NiTiSc (Pnma) | optB88-vdW (remark: doubtful: it includes the strain energy of another functional's geometry) | E<sub>form</sub>: -0.40 eV/atom
Nb<sub>6</sub>C<sub>5</sub>P (P-31m) | SevenNet-0 (machine-learned potential) | E<sub>form</sub>: -0.43 eV/atom
BiAg<sub>2</sub>AsSe<sub>4</sub> (Imma) | PET-MAD-S 1.6 (machine-learned potential) | E<sub>form</sub>: -0.18 eV/atom
MgBa<sub>2</sub>Se<sub>2</sub>F<sub>2</sub> (P-4m2) | HSE06 hybrid DFT | E<sub>form</sub>: -2.78 eV/atom
Hg4STe3 (P3m1) | PET-OMat-S (machine-learned potential) | E<sub>form</sub>: -0.12 eV/atom
PdFe<sub>4</sub>Mn<sub>5</sub> (P4/mmm) | optPBE-vdW | E<sub>form</sub>: 0.07 eV/atom
Fe6IrPdAl8 (I4/mmm) | vdW-DF-C09 (remark: doubtful: it includes the strain energy of another functional's geometry) | E<sub>form</sub>: -0.48 eV/atom
FeCr<sub>3</sub>Hf<sub>2</sub> (R-3m) | MACE-MPA-0 (machine-learned potential) | E<sub>form</sub>: -0.15 eV/atom
PtTi<sub>3</sub>S<sub>8</sub> (P-3m1) | MACE-MPA-0 (machine-learned potential) (remark: doubtful: it includes the strain energy of another functional's geometry) | E<sub>form</sub>: -1.03 eV/atom
CoPt2PdSi4 (Pm) | PET-OMat-S (machine-learned potential) | E<sub>form</sub>: -0.59 eV/atom
Ti4CN (Cmmm) | DFT (PBEsol) | E<sub>form</sub>: -1.11 eV/atom
Ag12Al5In (P-62m) | HSE06 hybrid DFT | E<sub>form</sub>: -0.06 eV/atom
Ti<sub>3</sub>SSe<sub>3</sub>Te<sub>2</sub> (P3m1) | PET-OMAD-S (machine-learned potential) (remark: doubtful: it includes the strain energy of another functional's geometry) | E<sub>form</sub>: -1.04 eV/atom
MoAl<sub>6</sub>O<sub>12</sub> (R-3) | r2SCAN meta-GGA | E<sub>form</sub>: -2.90 eV/atom
NiO<sub>2</sub>F (C222<sub>1</sub>) | r2SCAN meta-GGA | E<sub>form</sub>: -0.85 eV/atom
Au<sub>4</sub>CaP<sub>2</sub> (Cmmm) | MS-PBEl (remark: doubtful: it includes the strain energy of another functional's geometry) | E<sub>form</sub>: -0.31 eV/atom
Sr<sub>4</sub>Sb<sub>2</sub>S (I4/mmm) | r2SCAN meta-GGA | E<sub>form</sub>: -1.51 eV/atom
PbAg<sub>2</sub>S<sub>3</sub> (Cc) | DFT (PBEsol) | E<sub>form</sub>: -0.09 eV/atom
CoCuC<sub>4</sub>N<sub>4</sub>Se<sub>4</sub> (I-4) | DFT-LDA (remark: doubtful: it includes the strain energy of another functional's geometry) | E<sub>form</sub>: 0.39 eV/atom
Hg<sub>5</sub>MgSe<sub>6</sub> (R3) | MACE-MPA-0 (machine-learned potential) | E<sub>form</sub>: -0.38 eV/atom
Cs2K2ZnBi2 (R-3m) | PET-OMat-S (machine-learned potential) | E<sub>form</sub>: -0.36 eV/atom
VMo<sub>3</sub>S<sub>8</sub> (Pmm2) | rVV10 | E<sub>form</sub>: -0.97 eV/atom
Ga5Al3As8 (Amm2) | DFT (PBEsol) | E<sub>form</sub>: -0.36 eV/atom
CaB<sub>2</sub>S<sub>4</sub> (I4/m) | rVV10 (remark: doubtful: it includes the strain energy of another functional's geometry) | E<sub>form</sub>: -0.99 eV/atom
SrC<sub>2</sub>-I | AM05 (remark: doubtful: it includes the strain energy of another functional's geometry) | E<sub>form</sub>: 0.12 eV/atom; vs experiment: formation enthalpy -75 kJ/mol, or -0.259 eV/atom (298 K)
Pb2Mg2S3Se (R3m) | MACE-MPA-0+D3(BJ) (machine-learned potential) | E<sub>form</sub>: -1.02 eV/atom
ZrAl<sub>2</sub>PbO<sub>6</sub> (R32) | r2SCAN meta-GGA | E<sub>form</sub>: -2.79 eV/atom
TaBiO<sub>4</sub> (P2/c) | HSE06 hybrid DFT (remark: doubtful: it includes the strain energy of another functional's geometry) | E<sub>form</sub>: -2.27 eV/atom
ZrCu (Cm) | DFT (PBEsol) | E<sub>form</sub>: -0.14 eV/atom
Ni<sub>2</sub>Ti<sub>4</sub>Si<sub>3</sub>Ge (Amm2) | DFT (PBEsol) | E<sub>form</sub>: -0.77 eV/atom
Ga<sub>3</sub>InN<sub>2</sub>As<sub>2</sub> (R3m) | DFT (PBEsol) | E<sub>form</sub>: 0.02 eV/atom
ordered ZnS<sub>0.75</sub>Se<sub>0.25</sub> (P3m1) | DFT (PBEsol) | E<sub>form</sub>: -0.77 eV/atom